Computed values

1. Pt5InBi (space group P4/mmm), neutral In vacancy, 28-atom cell: OFR2 density of states within about 0.4 eV of the Fermi level 0.546 states/eV per atom
2. Al1 Ba1 Ga2 Zn1 (space group I-4m2), neutral Al(Zn) center, calculated in a cell of 25 atoms: DFT-PBEsol density of states within about 0.4 eV of the Fermi level 0.301 states/eV per atom
3. Cu2 O4 Sc1 (space group I4_1/a), neutral H(i) center, calculated in a cell of 28 atoms: r2SCAN+D3(BJ)-ATM density of states within about 0.4 eV of the Fermi level 0.196 states/eV per atom, spin polarisation near the Fermi level 83.97 %, net spin moment of the cell 5 μB, largest spin moment on one atom 0.596 μB
4. Mo2 Nb1 P4 Ta1 (space group P3m1), neutral V(P) center (site 7 of 8), calculated in a cell of 48 atoms: DFT-PBEsol density of states within about 0.4 eV of the Fermi level 0.478 states/eV per atom
5. Rh2 Y2 Zn1 (space group Immm), Al(Zn) center, x_Al = 16.7%: DFT-PBEsol density of states within about 0.4 eV of the Fermi level 0.540 states/eV per atom
6. Ti3TaC2 (space group R-3m): DFT-HSE06 density of states within about 0.4 eV of the Fermi level 0.531 states/eV per atom
7. Rh3 Ru1 (space group I4/mmm): DFT-r2SCAN density of states within about 0.4 eV of the Fermi level 1.175 states/eV per atom
8. Ag3 Au4 Cd1 In1 (space group Cm): optB88-vdW density of states within about 0.4 eV of the Fermi level 0.304 states/eV per atom
9. C2 In1 Nb4 O1 (space group P-6m2), neutral V(In) center, calculated in a cell of 32 atoms: TM density of states within about 0.4 eV of the Fermi level 0.408 states/eV per atom
10. Cu1 Ni4 Ti1 (space group F-43m), neutral Cu(Ni) center, calculated in a cell of 24 atoms: TM density of states within about 0.4 eV of the Fermi level 0.710 states/eV per atom
11. Mg1 Sc1 Zr1 (space group P4/nmm), neutral Zr(Sc) center, calculated in a cell of 24 atoms: OFR2 density of states within about 0.4 eV of the Fermi level 0.955 states/eV per atom
12. As2 Nb5 P4 Ta1 (space group Cm): r2SCAN+D3(BJ) density of states within about 0.4 eV of the Fermi level 0.213 states/eV per atom
13. Ag5 In2 Sn1 (space group Pmmm), neutral V(Ag) center (site 3 of 4), calculated in a cell of 32 atoms: HSE12s (remark: doubtful: the k-mesh, or the interpolation on it, may be too coarse) density of states within about 0.4 eV of the Fermi level 0.287 states/eV per atom
14. Ba1 Ga2 Pd2 Sr1 (space group P-3m1), Sn(Ga) center, 1 of 8 replaced: DFT-PBEsol density of states within about 0.4 eV of the Fermi level 0.712 states/eV per atom
15. Y6CuBi2 (space group P31m), neutral Bi interstitial, 27-atom cell: DFT-PBEsol (remark: doubtful: two programs disagree under PBEsol) density of states within about 0.4 eV of the Fermi level 1.115 states/eV per atom, net spin moment of the cell 0.002 μB, largest spin moment on one atom 0.000 μB
16. C3 Hf2 N1 Ta2 (space group Pmmm), neutral V(Ta) center, calculated in a cell of 32 atoms: mBEEF density of states within about 0.4 eV of the Fermi level 0.210 states/eV per atom
17. Ag4 Cu3 (space group I4mm), neutral V(Ag) center (next to 8 Ag and 5 Cu), calculated in a cell of 35 atoms: DFT-PBEsol density of states within about 0.4 eV of the Fermi level 0.286 states/eV per atom
18. P3 S4 Y8 (space group C2/m), neutral V(P) center (site 2 of 2), calculated in a cell of 30 atoms: vdW-DF-cx density of states within about 0.4 eV of the Fermi level 0.423 states/eV per atom
19. Mo1 O6 Sn2 (space group P4_2/mnm), S(O) center (site 1 of 2), 1 of 24 replaced: DFT-PBEsol (remark: doubtful: the moment doesn't fit the electron count, so bands are partly filled on this k-mesh) density of states within about 0.4 eV of the Fermi level 0.340 states/eV per atom, spin polarisation near the Fermi level 22.96 %, net spin moment of the cell 4.785 μB, largest spin moment on one atom 0.753 μB
20. AuAg12Sn3 (space group Amm2), neutral Ag vacancy (site 4 of 7), 32-atom cell: AM05 density of states within about 0.4 eV of the Fermi level 0.300 states/eV per atom
21. Ti1 V5 (space group P2/m): DFT-r2SCAN density of states within about 0.4 eV of the Fermi level 1.579 states/eV per atom, shear modulus (Hill average) 26.75 GPa, Young's modulus (Hill average) 76.29 GPa, Poisson's ratio (Hill average) 0.426, longitudinal speed of sound in a polycrystal 5.864 km/s, transverse speed of sound in a polycrystal 2.106 km/s
22. Ag1 Cu1 Li2 O4 (space group Pmm2): rSCAN density of states within about 0.4 eV of the Fermi level 0.390 states/eV per atom
23. Ir2 Nb1 W1 (space group Pmmm), neutral V(Nb) center, calculated in a cell of 32 atoms: DFT-r2SCAN density of states within about 0.4 eV of the Fermi level 0.745 states/eV per atom
24. Ga2 La3 Rh4 (space group C2/m), neutral La(i) center, calculated in a cell of 27 atoms: MS-B86bl density of states within about 0.4 eV of the Fermi level 0.618 states/eV per atom
25. In1 Ir1 Y2 (space group P4/mmm), neutral V(In) center, calculated in a cell of 32 atoms: DFT-r2SCAN density of states within about 0.4 eV of the Fermi level 0.520 states/eV per atom
26. Nb2 Pd9 Y1 (space group P4/mmm): DFT-HSE06 density of states within about 0.4 eV of the Fermi level 0.713 states/eV per atom
27. Ga1 N2 Sn1 Zr4 (space group P-6m2): r2SCAN+SOC density of states within about 0.4 eV of the Fermi level 0.394 states/eV per atom
28. Ge1 Sc1 Zn2 (space group P4/mmm), neutral Zn(Sc) center, calculated in a cell of 32 atoms: r2SCAN+rVV10 density of states within about 0.4 eV of the Fermi level 0.301 states/eV per atom
29. Ge1 In1 Pd5 (space group P4/mmm): r2SCAN+D3(BJ)-ATM+SOC density of states within about 0.4 eV of the Fermi level 0.353 states/eV per atom
30. Cr3 Ru1 (space group P4/mmm): DFT-PBEsol density of states within about 0.4 eV of the Fermi level 1.099 states/eV per atom, spin polarisation near the Fermi level 12.72 %, largest spin moment on one atom 0.618 μB
31. C4 Si1 Ta1 Ti6 (space group P-6m2): r2SCAN+SOC density of states within about 0.4 eV of the Fermi level 0.443 states/eV per atom
32. Hf2Zr2Ni3As8 (space group P-4m2), Si substituting for As (site 3 of 4), 12.5% Si: WC density of states within about 0.4 eV of the Fermi level 0.498 states/eV per atom